{"compound": "gas-phase dissociative electron attachment e⁻ + IrCp(PH3) → Ir(PH3) + Cp⁻", "method": "ωB97M-V//ωB97X-D3(BJ)", "remark": "not checked against measurements", "thermodynamic energy threshold E_thr at 0 K [eV]": 1.46}
{"compound": "gas-phase ion-pair formation e⁻ + BMe2I → BMe2⁺ + I⁻ + e⁻", "method": "CCSD(T)//ωB97X-D3(BJ)", "remark": "not checked against measurements", "thermodynamic energy threshold E_thr at 0 K [eV]": 6.79}
{"compound": "the gas-phase ion-pair formation e⁻ + TiF4(AsH3) → TiF3(AsH3)⁺ + F⁻ + e⁻", "method": "r2SCAN-D4//ωB97X-D3(BJ)", "remark": "not checked against measurements", "thermodynamic energy threshold E_thr at 0 K [eV]": 9.62}
{"compound": "gas-phase dissociative electron attachment e⁻ + SH(NEt2) → SH⁻ + NEt2", "method": "B2GP-PLYP-D3(BJ)//ωB97X-D3(BJ)", "remark": "not checked against measurements", "thermodynamic energy threshold E_thr at 0 K [eV]": 0.25}